With PET-OMat-S (machine-learned potential), we obtain for Pr2Ru2Al2C [C2/m] an average volume per atom of 19.7 Å³ per atom.